Calculated properties

| compound | space group | case | functional | remark | surface energy [J/m^2] |
|---|---|---|---|---|---|
| Zn2Co3IrS8 | P-43m | (111) surface, no spin | DFT (r2SCAN) | may be polar | 1.17 |
| tetragonal NiPd2 | I4/mmm | (102) facet | DFT (r2SCAN) | - | 1.70 |
| tetragonal Co4Pt | I4/m | (101) facet | DFT (r2SCAN) | - | 2.25 |
| orthorhombic LiIn3 | Pnma | (100) facet | DFT (r2SCAN) | - | 0.34 |
| rhombohedral Th2Mn3Al | R-3m | (10-17) facet | DFT (r2SCAN) | - | 1.47 |
| orthorhombic GeWO4 | Pnna | (010) facet | DFT (r2SCAN) | - | 0.21 |
| cubic Fr2Te | Fm-3m | (111) facet | DFT (r2SCAN) | - | 0.12 |
| Tl4In2Se5 | P21/c | (100) surface | r2SCAN+rVV10 | - | 0.22 |
| orthorhombic Cr2P | Pnma | (210) facet | DFT-PBEsol | - | 2.01 |
| MgZn2Se3 | Cc | (101) surface | DFT (r2SCAN) | - | 0.46 |
| rhombohedral S | R-3 | (4-1-32) facet | r2SCAN+D4 | - | 0.15 |
| SrCaAu2As2 | P-3m1 | (10-13) surface | r2SCAN+rVV10 | - | 0.95 |
| Li2YMn2Zr2N6H | Cm | (010) surface | DFT (r2SCAN) | - | 1.85 |
| tetragonal SrMn2ScAsO3 | I4mm | (001) facet | DFT (r2SCAN) | may be polar | 1.19 |
| cubic Ti4Fe3Pd4Sn4 | P-43m | (111) facet | DFT (r2SCAN) | - | 1.66 |
| CsBa3PbBi | Pmc21 | (010) surface | r2SCAN+rVV10 | - | 0.36 |
| NaSrNbVO6 | P21 | (021) surface | DFT (r2SCAN) | perhaps lowered by a distortion | 0.95 |
| tetragonal ordered AlAs0.5P0.5 | P-4m2 | (100) facet | DFT (r2SCAN) | - | 0.94 |
| CoRhAs | Pnma | (102) surface | DFT-PBEsol | - | 1.58 |
| tetragonal Sr2Sb | I4/mmm | (110) facet | r2SCAN+rVV10 | - | 0.54 |
| K2HgSnTe4 | I-42m | (100) surface | r2SCAN+rVV10 | - | 0.31 |
| orthorhombic VCr2C | Cmcm | (023) facet, treated as non-magnetic | DFT (r2SCAN) | - | 3.32 |
| trigonal Tl2Cd3Te4 | P-3m1 | (10-10) facet | r2SCAN+rVV10 | - | 0.32 |
| hexagonal Ta2OsC | P63/mmc | (10-11) facet | DFT (r2SCAN) | - | 2.40 |